titanium silicon carbide [P6₃/mmc], antimony dopant on a titanium site, energetically preferred site among the inequivalent ones / RPBE on r²SCAN geometries (remark: not checked against measurements) / Sb impurity formation energy, referenced to bulk Sb and bulk Ti 5.45 eV
molybdenum disilicide [I4/mmm], hafnium dopant on a molybdenum site, Δμ_i ≤ 0 and vacancy E_f ≥ 0 as the only bounds on the rich limits, no limits from other compounds / r2SCAN (remark: not checked against measurements; may not be converged with the cell's size) / dissolution energy of Hf from bulk Hf (Mo-rich) 1.26 eV / dissolution energy of Hf from bulk Hf (Si-rich) -0.15 eV
Ir interstitial in a-MgAl₂O₄, q = +1, E_F = E_g/2 above the VBM, average of the lowest-energy sites of all cells / DD-PBE0 on r²SCAN geometries (remark: not checked against measurements; a learned potential made the glass) / solution energy relative to a free Ir atom -3.03 eV
TiC [Fm-3m], O trapped at a vacancy of Ti, O next to 5 Ti and 2 C, host C displaced off the lattice sites, including the vacancy's formation, O taken from H2O with release of H2, removed Ti referred to the pure element / r2SCAN (remark: not checked against measurements) / solution energy without ZPE correction 3.86 eV / solution energy E_sol including zero-point energy 3.64 eV